DFT results

Task: estimate the PBEsol+DMFT result for A15 V3Au [Pm-3n].
Answer: largest persistent d-electron local moment in the paramagnet 0.543 μ_B and instantaneous d-shell moment (maximum over sites) 1.992 μ_B

Task: estimate the HSE06 result for HgAsP [R3m, #160].
Answer: calculated max. energy gap near E_F 0.751 eV and calculated energy of the lowest unoccupied state relative to the highest occupied state 0.751 eV

Q: What does r2SCAN give for FePd8Cu2 [C2/m]?
A: The magnetic moment per atom is 0.51 μB per atom.

Q: What does r2SCAN give for La3Y5ScGa6 [F222]?
A: The avg. distance from Y to its 8 NNs is 3.142 Å.

Task: estimate the r2SCAN result for an Ag-on-Pt substitution (Ag_Pt) in Pt2CuIn4 [R-3m, #166] (1 in every 8 substituted).
Answer: cell parameter a 4.318 Å, cell parameter along the c axis 27.24 Å, average of the 8 shortest interatomic distances from the doping site 2.810 Å and volume change per atom 0.730 %

Task: estimate the HSE06 result for neutral antisite Cu on the Si sublattice (Cu_Si) in BaCuSi [P2_13, #198] (supercell of 24 atoms).
Answer: average DOS within approximately ±0.4 eV of the Fermi level 0.390 states/eV per atom

Q: What does r2SCAN+SOC give for a Se-on-Te substitution (Se_Te) in Y4C2Te [P2_1/m, #11] (1 in every 4 substituted) (remark: doubtful: it includes the strain energy of another functional's geometry)?
A: The substitution energy E_sub is -0.80 eV.

Task: estimate the SevenNet-0 (machine-learned potential) result for TlTaF6 [R-3m, #166].
Answer: single-crystal elastic constant C44 4.76 GPa, Poisson's ratio from the Hill-averaged bulk and shear moduli 0.344, speed of sound (longitudinal, polycrystalline) 2.285 km s⁻¹, speed of sound (shear waves, polycrystal) 1.114 km s⁻¹ and Debye characteristic temperature from elastic data 140.9 K